DFT results

We ran TM on ordered RuGe0.5Si0.5 (110) (Fm-3m) (4.2-Å-thick slab) and found that its work function is 4.78 eV.
We ran HSE on a P-on-O substitution in gold oxychloride (AuOCl) (R-3) (site fraction 1/12) and found that its energy of substitution is 0.70 eV.